Formula, Symmetry, Case, experiment, Theory, Remark, Result
δ-WN, P-6m2, "(11-20) surface, 8.5 Å film", WN (phase not stated): work function = 5 eV (capacitor top electrode material), DFT (PBEsol), -, work function 4.5 eV
Pb3Si2C3, -, 2D sheet, -, optB88-vdW, doubtful, work function 4.3 eV
TaWS2Se2, Cm, "sheet, 1 layer", -, PET-OMAD-S (machine-learned potential), doubtful: it includes the strain energy of another functional's geometry, formation energy -0.9 eV per atom
Si8C5Ge3, No. 81, "V_Si^{0} (4-fold site), 32-atom cell, from the pure elements", -, DFT (PBEsol), -, formation energy 2.5 eV